Simulation summary

compound	symmetry	case	functional	remark	result	lab value
(112̄0) RhCoLa₂O₆ surface	R3̄	11.2-Å-thick slab	r2SCAN	-	electron affinity 4.92 eV	-
InVSc₂N	P4/mmm	neutral nitrogen vacancy, calculated in a cell of 30 atoms	r2SCAN	-	mean radial shift ⟨Δr⟩ of the defect's first neighbours (negative if inward) -0.076 angstrom; greatest distance moved by any host atom 0.076 angstrom	-
Al₃AuPt₂Zr₃	P31m	-	HSE06	-	DOS near EF (about ±0.4 eV) 0.391 states/eV per atom	-
GdSF	P4/nmm	neutral S vacancy, 24-atom cell	PBEsol	doubtful	total spin magnetic moment of the cell 56.22 μ_B; maximum atom-resolved spin moment 6.862 μ_B	-
GaAlIn₈P₆Sb₄	C2	-	r2SCAN	-	electron effective mass m* 0.05 m_e	-
RbKAuP	Ama2	neutral Rb-on-Au antisite, 32-atom cell	r2SCANh+SOC	-	calculated maximum gap around the Fermi energy 1.374 eV; calculated occupied-unoccupied gap 1.374 eV	-
Pb3O4	P42/mbc	Mn substituting for Pb (3-fold site), 1 in 12	DD-r2SCANH	doubtful: the moment doesn't fit the electron count, so bands are partly filled on this k-mesh	calculated maximum gap around the Fermi energy 1.969 eV; calculated occupied-unoccupied gap 0.000 eV; total spin magnetic moment of the cell 4 μ_B; maximum atom-resolved spin moment 3.696 μ_B	undoped Pb3O4 (red lead, P42/mbc): band gap = 2.14 eV
PtSnSSe₃	Cm	sheet, thickness 1 layer	r2SCAN+D3(BJ)	-	formation energy -0.40 eV atom⁻¹	-
(0001) Ga₂Au₂Sb surface	P6₃/mmc	6.4-Å-thick slab	MGGAC	-	work function φ 4.42 eV	-
W₈PbTa₇	C2/m	dopants far apart	HSE03	-	DOS near EF (about ±0.4 eV) 0.576 states/eV per atom	-
Na4AgCl5	R-3m	(11-20) surface, 5.9 Å film	HSE06	-	calculated band gap 4.02 eV	-
Rh₅MnSe₈	I4̄m2	sulfur-for-selenium substitution (next to 4 Rh), sublattice concentration 1/16	PET-OMat-S (machine-learned potential)	-	energy of substitution -0.07 eV	-
Ni₈Si	I4/mmm	neutral silicon antisite on the nickel site (next to 10 Ni and 2 Si), Ni-rich limit, 27-atom supercell	r2SCAN+rVV10	doubtful: it includes the strain energy of another functional's geometry	formation enthalpy 0.36 eV	-
wurtzite BeO	P63mc	Ge substituting for Be, 1 in 36	AM05	doubtful: it includes the strain energy of another functional's geometry	energy of substitution 7.45 eV	-
CaCoNiGe2	I-4m2	-	HSE06	-	magnetic moment per atom 0.30 Bohr magnetons per atom	-
(110) AgYMg₂ surface	F4̄3m	9.9-Å-thick slab	r2SCAN	-	work function φ 3.45 eV	-
CrAsTe	Pca21	(100) surface, 12.6 Å film	PBEsol+DMFT	-	max. long-lived d moment (PM state) 3.564 μ_B; max. d-shell μ_inst 3.752 μ_B	-
RbHoS2	R-3m	-	PBEsol	not the ground state	magnetic moment per atom 1.00 Bohr magnetons per atom	-
AlZr₂Si₂	-	(100) film, thickness ≈ 8 Å, indices referred to the ordered cell, In substituted for the outermost Al	MS-PBEl	-	work function φ 4.09 eV	-
PtB	-	(100) film, about 8 Å thick, with Co for the outermost Pt	r2SCAN	-	work function φ 5.24 eV	-
Mg3N2	R-3c	(11-20) surface, 8.1 Å film	PBEsol+D3(BJ)	-	electron affinity 2.52 eV	-
Sn₂Si₆C₅Ge₃	Pm	-	r2SCAN+SOC	-	DOS near EF (about ±0.4 eV) 0.152 states/eV per atom	-
(010) Sc₆GeS₅ surface	C2/m	5.5-Å-thick slab	HSE06	-	DOS near EF (about ±0.2 eV) 0.299 states/eV per atom	-
AuFe₄Ta	F4̄3m	-	r2SCAN	-	DOS near EF (about ±0.4 eV) 0.711 states/eV per atom; near-EF spin polarization -37.06 %; maximum atom-resolved spin moment 2.558 μ_B	-